First-principles data

diamond cubic Si [Fd-3m], C on Si's site next to Zn on Si's site, charge 0, spin 1, about C3v symmetry, nucleus: Si with 4 Si at 2.35 to 2.37 Å, 3.86 Å from the atom with the most spin, mean of 6 alike
functional: HSE06 hybrid DFT
remark: the isotropic part lacks core polarization
isotropic ²⁹Si hyperfine coupling a: -7.00 MHz
axial ²⁹Si hyperfine coupling b (A∥ = a + 2b): -2.54 MHz